Calculated properties

Cs2Bi2O5 in Imma, #74, (130) slab / r²SCAN (remark: perhaps lowered by a distortion) / surface energy σ 0.27 J/m^2
TiTa3Nb3 in P21/m / r²SCAN / V/N 17.9 Å^3/atom
Li4Ag3 in Immm, #71 / r²SCAN / G 15 GPa / elastic modulus 39 GPa
Lu2CdS4 thiospinel, (310) slab / r²SCAN / surface energy σ 0.80 J/m^2
TlAsO3 in R-3, #148, (0001) slab / band alignment in G0W0 (on r2SCAN's bands) / quasiparticle ionisation energy (IE) from G_0W_0 6.45 eV / G0W0 electron affinity of the most stable surface 2.02 eV
GeV3O9 in P4/ncc, (100) surface, on: cation / r2SCAN+U / E_ad of H2O on a metal(loid) cation -1.03 eV / E_ad of NH3 on a metal(loid) cation -1.39 eV / ΔΔE_ads(H2O − NH3) at a metal/metalloid ion site 0.37 eV
Ca3InO in Pm-3m, #221, (100) slab / RPBE (remark: on the Ca2O side of (100), next to Ca) / RPBE energy barrier for dissociative chemisorption of H2(g) 0.545 eV / H2 dissociation TS energy (RPBE) 0.54 eV
ZnNiF6 in R-3 / HSE06 / computed minimum direct band gap 3.68 eV
ZrAuZn2 in Cmcm, (010) surface / r²SCAN / work function 4.30 eV
YAgTe2 in P-421m, #113, (001) slab / RPBE / DFT-RPBE adsorption energy E_ads of H 1.24 eV
Cr3C2 in Cmcm, (130) surface / r2SCAN+rVV10 / work function 4.71 eV
DyMgAg in P-62m, #189 / r²SCAN / V/N 23.2 Å^3/atom
BaZn2O3 in Cmc21 / G0W0@r2SCAN (with r2SCAN's spin-orbit coupling added) / computed lowest direct G₀W₀ quasiparticle gap including SOC 4.01 eV / computed offset of the smallest direct gap above the band gap in G0W0 with SOC 0.00 eV
Ba24NiV7O40 in I-4m2 / r2SCAN+U / formation energy per atom -2.88 eV atom⁻¹
LiBa15Sn8Te24 in P1, #1 / HSEsol (remark: the magnetic order is undecided) / largest local moment 0.15 μ_B / magnetization 0.01 T
wurtzstannite Cu2ZnGeS4 / r2SCAN+rVV10 / formation energy per atom -0.56 eV atom⁻¹